Simulation summary

TASK on r2SCAN geometries run on B-doped Si3Ge (P-4m2, 1.04% of Si sites substituted, 3.8×10²⁰ cm⁻³), ordered alloy, periodic neutral dopants, site beside 4 Si, r2SCAN lattice of the undoped material, site symmetry -42m, SOC not included (remark: not checked against measurements; another form is close in energy, and other methods may prefer it) finished: energy difference between the valence band edge and the Fermi level (Ev − EF) = 0.208 eV, depth of EF below the CB edge = 0.933 eV
LAK on r2SCAN geometries run on GaSb (space group F-43m) doped with 2.7×10²⁰ cm⁻³ Cd occupying 1.56% of the Ga sublattice, periodically repeated neutral impurity, at the pure host's r2SCAN+rVV10 lattice constants, SOC not included (remark: not checked against measurements) finished: energy difference between the valence band edge and the Fermi level (Ev − EF) = 0.159 eV, depth of EF below the CB edge = 0.884 eV
LAK on r2SCAN geometries run on ZnSe (space group F-43m) doped with 6.9×10²⁰ cm⁻³ P occupying 3.12% of the Se sublattice, periodically repeated neutral dopants, lattice constants fixed at the undoped r2SCAN values, no SOC (remark: not checked against measurements) finished: valence band maximum relative to the Fermi level in the undoped crystal with the same hole density and a uniform neutralising background = 0.140 eV
r²SCAN run on GaP (space group F-43m) doped with 7.7×10²⁰ cm⁻³ Cd occupying 3.12% of the Ga sublattice, periodically repeated neutral dopants, lattice constants fixed at the undoped r2SCAN values, no SOC (remark: not checked against measurements) finished: rigid-band Fermi energy measured downward from the valence band edge of the dopant-free host at matched hole density = 0.216 eV, Fermi-level density of states N(EF) for the same number of holes in rigid host bands = 5.5e+21 per eV per cm³
LAK on r2SCAN+rVV10 geometries run on 2H-MoSe2 (P63/mmc) with a substitutional Sb_Se density of 3.2×10²⁰ cm⁻³ (1% of the Se sublattice), layered bulk crystal, periodic neutral dopants, pristine r2SCAN+rVV10 cell, no SOC (remark: not checked against measurements) finished: energy difference between the valence band edge and the Fermi level (Ev − EF) = 0.160 eV, depth of EF below the CB edge = 1.190 eV
TASK on r2SCAN geometries run on crystalline ZnTe (F-43m) containing 6.25 Na_Zn impurities per hundred Zn sites (1.1×10²¹ cm⁻³), periodically repeated neutral impurity, at the pure host's r2SCAN+rVV10 lattice constants, SOC not included (remark: not checked against measurements) finished: rigid-band Fermi energy measured downward from the valence band edge of the dopant-free host at matched hole density = 0.258 eV, Fermi-level density of states N(EF) for the same number of holes in rigid host bands = 6.8e+21 per eV per cm³
TASK on r2SCAN geometries run on diamond (Fd-3m structure) in which boron substitutes for 0.781% of the carbon atoms (1.4×10²¹ impurities per cubic centimeter), periodically repeated neutral dopants, lattice constants fixed at the undoped r2SCAN values, no SOC (remark: not checked against measurements) finished: rigid-band Fermi energy measured downward from the valence band edge of the dopant-free host at matched hole density = 0.383 eV, Fermi-level density of states N(EF) for the same number of holes in rigid host bands = 5.6e+21 per eV per cm³
TASK on r2SCAN geometries run on AlSb (F-43m) with Be on 6.25% of the Al sites (1.1×10²¹ cm⁻³), periodic array of neutral dopants, at the undoped r2SCAN+rVV10 lattice, no spin-orbit coupling (remark: not checked against measurements) finished: rigid-band Fermi energy measured downward from the valence band edge of the dopant-free host at matched hole density = 0.283 eV, Fermi-level density of states N(EF) for the same number of holes in rigid host bands = 5.9e+21 per eV per cm³